{"formula": "PuAgRb2Br6", "sg": "P21/c", "xc": "r²SCAN+U", "centre of gravity of the occupied Pu 5f states with respect to the top of the valence band [eV]": -0.65, "number of 4p electrons per bromine atom in filled states": 5.5, "centre of gravity of the occupied Br 4p states with respect to the top of the valence band [eV]": -2.12}
{"formula": "thallium thiocyanate", "sg": "Pbcm", "xc": "DFT-r2SCAN", "average Bader charge of Tl [e]": 0.75, "average Bader charge of C [e]": 0.51, "average Bader charge of N [e]": -1.41, "average Bader charge of S [e]": 0.14}
{"formula": "In2Zn2Ca3", "sg": "Cmmm", "xc": "DFT-r2SCAN", "ε_2 at 3 eV excluding the intraband (Drude) term": 7.5, "ε_2 at 5 eV excluding the intraband (Drude) term": 3.9}
{"formula": "VTaBr6", "sg": "P-31m", "xc": "r²SCAN+U+rVV10", "m_e* (∥ ab) [m₀]": 4.6, "effective electron mass in the c direction [m₀]": 3.6}
{"formula": "C32H36Br2N4", "sg": "P-1", "xc": "r²SCAN+rVV10", "effective mass of electrons at an angle of 3° to the crystallographic a axis [m₀]": 1.2, "electron effective mass m_e* (13° off the b-axis) [m₀]": 8.0, "electron effective mass at 12° from the normal to the ab plane [m₀]": 18}
{"formula": "Ni6Sb", "sg": "R-3m", "xc": "DFT-r2SCAN", "resistivity × MFP, worst axis [×10⁻¹⁶ Ω m²]": 18.6}
{"formula": "K3TeI7", "sg": "Cm", "xc": "r²SCAN+rVV10", "convex hull distance ΔE_hull [meV atom⁻¹]": 72, "cohesive energy E_c [eV atom⁻¹]": 2.34, "theoretical density [g/cm3]": 3.94, "E_form (SOC) [eV atom⁻¹]": -0.926}
{"formula": "Al3AgLa2", "sg": "Cm", "xc": "DFT-r2SCAN", "reflectance at 450 nm [%]": 58, "reflectance at 550 nm [%]": 57, "reflectance at 633 nm [%]": 55, "reflectance at 650 nm [%]": 55}
{"formula": "In5NiCa", "sg": "P4/mmm", "xc": "DFT-r2SCAN", "modulus of elasticity in shear [GPa]": 27.6, "Young modulus [GPa]": 71.5, "Poisson's ratio ν": 0.29, "theoretical density [g/cm3]": 7.04, "bulk modulus under hydrostatic loading [GPa]": 58.1, "Ranganathan–Ostoja-Starzewski anisotropy index": 0.37}
{"formula": "NiLiRb5Si2O8", "sg": "C2/c", "xc": "r²SCAN+U", "average Bader charge of Rb [e]": 0.86, "average Bader charge of Li [e]": 0.88, "average Bader charge of Ni [e]": 0.96, "average Bader charge of Si [e]": 3.27, "average Bader charge of O [e]": -1.58}
{"formula": "VTiInBr6", "sg": "C2", "xc": "r²SCAN+U+rVV10", "main component V_zz of the EFG tensor at In [×10²¹ V/m²]": -1.70, "η_Q(In)": 0.11, "In quadrupolar coupling magnitude [MHz]": 31.6, "highest ν_NQR(In) [MHz]": 5.27, "main component V_zz of the EFG tensor at Ti [×10²¹ V/m²]": 8.23, "η_Q(Ti)": 0.46}
{"formula": "Pu3As2N2", "sg": "C2/m", "xc": "DFT-r2SCAN", "shortest Pu–N bond length [Å]": 2.15, "shortest Pu–As bond length [Å]": 2.86}
{"formula": "VP2O7", "sg": "P21/c", "xc": "r²SCAN+U", "electron effective mass along a direction 5° from [001] [m₀]": 2.4, "m_e* along b [m₀]": 2.5, "CB effective mass m_e* at 5° from the a* direction [m₀]": 3.5}
{"formula": "Y3NS3", "sg": "P21/c", "xc": "DFT-r2SCAN", "main component V_zz of the EFG tensor at N [×10²¹ V/m²]": 1.12, "η_Q(N)": 0.18, "N quadrupolar coupling magnitude [MHz]": 0.554, "highest ν_NQR(N) [MHz]": 0.441}
{"formula": "SnHfSe3", "sg": "P21/m", "xc": "r²SCAN+rVV10", "m_e* along b [m₀]": 0.30, "electron effective mass at 10° from the normal to the ab plane [m₀]": 1.9, "effective mass of electrons at an angle of 10° to the crystallographic a axis [m₀]": 3.2}
{"formula": "Sr2H3Cl", "sg": "P-3m1", "xc": "r²SCAN shifted to the HSE06 gap", "RI at 589 nm (polarization ⊥ c)": 2.01, "index of refraction for c-polarized light (589 nm)": 1.93}
{"formula": "ThSrK2Te4", "sg": "P2/m", "xc": "r²SCAN+rVV10", "density of states effective mass for electrons [m₀]": 1.0, "effective density of states in the conduction band at 300 K [cm⁻³]": 2.6e+19, "ΔE to next CB [eV]": 0.78, "hole effective mass m_h* [m₀]": 0.77, "valence band DOS mass [m₀]": 0.97, "effective DOS N_v (T = 300 K) [cm⁻³]": 2.4e+19}
{"formula": "MnCaB2O5", "sg": "P21/c", "xc": "r²SCAN+U", "magnetic moment [Bohr magnetons per atom]": 0.0}
{"formula": "C16H15FO4", "sg": "P-1", "xc": "r²SCAN+rVV10", "number of 2p electrons per fluorine atom in filled states": 5.3, "centre of gravity of the occupied F 2p states with respect to the top of the valence band [eV]": -5.75}
{"formula": "CrGaInF6", "sg": "C2", "xc": "r²SCAN+U shifted to the HSE06 gap", "refractive index in the long-wavelength limit": 1.58, "optical permittivity ε_opt": 2.49, "refractive index at 589 nm": 1.60, "Δn (long-wavelength limit)": 0.013, "optical birefringence at 589 nm": 0.015, "Abbe number V_d": 30}
{"formula": "Pd8In2Sn", "sg": "Immm", "xc": "DFT-r2SCAN", "plasma frequency ω_p [eV]": 5.50, "root mean square (RMS) electron velocity on the Fermi surface [×10⁵ m/s]": 7.94, "resistivity–mean free path product (ρλ) [×10⁻¹⁶ Ω m²]": 13.2, "minimum plasma frequency [eV]": 5.14, "maximum plasma frequency [eV]": 6.13, "resistivity scaling figure of merit ρλ for the best axis [×10⁻¹⁶ Ω m²]": 10.9}
{"formula": "ZnLiKCl4", "sg": "P21/m", "xc": "r²SCAN+rVV10", "hole eff. mass (b direction) [m₀]": 0.79, "m_h at 3° to [100] [m₀]": 39}
{"formula": "C11H16N2O6Zn", "sg": "P1", "xc": "r²SCAN+rVV10", "elastic tensor component C24 [GPa]": 5.2, "elastic tensor component C25 [GPa]": 3.3, "elastic tensor component C26 [GPa]": 7.7, "elastic tensor component C34 [GPa]": 18.2, "elastic tensor component C35 [GPa]": 20.9, "elastic tensor component C36 [GPa]": 5.3}
{"formula": "Na3SmDy2S6", "sg": "C2/m", "xc": "DFT-r2SCAN", "hole eff. mass (b direction) [m₀]": 0.94, "hole mass along the a-axis [m₀]": 0.96, "out-of-plane hole effective mass (⊥ ab) [m₀]": 1.9}